compound	system	functional	remark	result
Al(N(CH<sub>3</sub>)<sub>2</sub>)2Cl* → Al(N(CH<sub>3</sub>)<sub>2</sub>)2* + Cl* on the Al/Ru-terminated RuAl(110) surface	-	rev-vdW-DF2	this method missed its lab check; the top lies below the separated reactants or products	activation energy from the adsorbed reactant 0.39 eV; transition-state level on the energy profile, with the gas-phase reactant as zero -2.59 eV
the reaction RuCl2(CO)3* → RuCl(CO)3* + Cl* on Ru(0001) precovered with 11.8 Si per nm²	1.02 nm² cell	optB88-vdW//rev-vdW-DF2	the same calculation in rev-vdW-DF2 missed its lab check on clean surfaces' barriers; the surface itself rearranges; an adsorbed state may be short-lived; it may split as it lands; the layer has a lower arrangement that the search missed; an earlier saddle may be higher	activation energy from the adsorbed reactant 0.16 eV
CH<sub>3</sub>CH<sub>2</sub>I(ads) → C<sub>2</sub>H<sub>5</sub>(ads) + I(ads) on Rh(111) with 1.3 nm⁻² of preadsorbed hexafluoroacetylacetonate	1.57 nm² cell, hfac: hexafluoroacetylacetonate	optB88-vdW//rev-vdW-DF2	the same calculation in rev-vdW-DF2 missed its lab check on clean surfaces' barriers; further bonds break past the saddle	activation energy from the adsorbed reactant 0.32 eV; reverse activation energy relative to the separately adsorbed products 1.51 eV
reaction Al(dmap)Cl* → AlCl* + dmap* on Al-terminated NiAl(100)	dmap: 1-dimethylamino-2-propoxide	RPBE//rev-vdW-DF2	DFT didn't follow the whole path	activation energy from the adsorbed reactant 0.67 eV
Si<sub>2</sub>H<sub>6</sub>* → SiH<sub>3</sub>SiH<sub>2</sub>* + H* on Mo(321) precovered with 7.2 Cl/nm²	surface cell area 1.11 nm²	rev-vdW-DF2	this method missed its lab check on clean surfaces' barriers; the layer rearranges into a higher form than its reference, and a lower one may exist; an adsorbed state may be short-lived; it may split as it lands	activation energy from the adsorbed reactant 0.13 eV
H loss from Si<sub>2</sub>H<sub>6</sub>* to give SiH<sub>3</sub>SiH<sub>2</sub>* and H* on the Si-terminated (111) facet of CoSi<sub>2</sub> already carrying 9.9 Cl adatoms per nm²	surface cell area 1.12 nm²	RPBE//rev-vdW-DF2	the surface itself rearranges; the layer has a lower arrangement that the search missed; the layer rearranges into a higher form than its reference, and a lower one may exist; may include a further rebuilding of the surface; a lower path may have been missed; the reactant is unbound in this method, so this means little	activation energy from the adsorbed reactant 2.71 eV
the reaction CH3O* → HCHO* + H* on Ir(100)	-	optB88-vdW//rev-vdW-DF2	the same calculation in rev-vdW-DF2 missed its lab check	activation energy from the adsorbed reactant 0.69 eV
elementary step AlH<sub>2</sub>Cl* → AlHCl* + H* on the Al/Cu-terminated η2-CuAl(001) surface, with cell axes ordered b < c < a	-	RPBE//rev-vdW-DF2	-	activation energy from the adsorbed reactant 0.76 eV; transition-state level on the energy profile, with the gas-phase reactant as zero -0.87 eV
the reaction SiF2N(CH3)2* → SiFN(CH3)2* + F* on Mo/Si-terminated tetragonal MoSi2(110)	-	RPBE//rev-vdW-DF2	-	activation energy from the adsorbed reactant 0.94 eV
reaction Hf(MeCp)(CH3)* → Hf(MeCp)* + CH3* on Hf/N-terminated HfN(100)	-	optB88-vdW//rev-vdW-DF2	the same calculation in rev-vdW-DF2 missed its lab check	activation energy from the adsorbed reactant 1.18 eV
the reaction Al(CH3O)Cl* → Al(CH3O)* + Cl* on Al-terminated D023-ZrAl3(110)	-	r2SCAN+rVV10//rev-vdW-DF2	the same calculation in rev-vdW-DF2 missed its lab check	activation energy from the adsorbed reactant 0.79 eV
surface reaction Si(CH3)2* → SiCH3* + CH3* on θ-phase CuAl2(101) (Al/Cu termination)	-	optB88-vdW//rev-vdW-DF2	the same calculation in rev-vdW-DF2 missed its lab check	activation energy from the adsorbed reactant 1.07 eV